Simulation summary

[r2SCAN meta-GGA] AlCuNi2Pt9Zn3 (P4/mmm): volume = 14.1 Å³/atom